At the DFT-HSE06 level, Mn on the Al site in wurtzite AlN (space group P6$_{3}$mc) (charge +2, spin 1, about C3v symmetry, nucleus: Al with 4 N at 1.87 to 1.97 Å, 3.12 Å from the atom with the most spin, mean of 3 alike) (remark: the isotropic part lacks core polarization) shows an aluminum-27 A-tensor principal value closest to zero of 4.43 MHz, a principal ²⁷Al hyperfine coupling of second-largest magnitude of 4.67 MHz and a largest-magnitude principal component of A(²⁷Al) of 7.71 MHz.